First-principles data

Formula, Case, Theory, Remark, Neutral Hf(OH) removal energy at frozen geometry [eV]
amorphous HfO2 with 6.7 OH per nm², "recoil ejection of Hf(OH) from the surface, kick along the outward normal to the group Hf(OH) as a whole, which has 6 Hf-O bonds to the surface and whose Hf lies 2.22 Å below the highest atom, 1.19 nm² cell at 0 K", r2SCAN, not checked against measurements; a learned potential made the glass, 20.17